Computed values

monoclinic Ga₂Al₂AsP₃ (space group Pm)
functional: PBEsol+D3
remark: doubtful: it includes the strain energy of another functional's geometry
energy relative to the composition-weighted average of GaAlAs₂ and GaAlP₂ in their Pmn21 forms: 2.496 meV atom⁻¹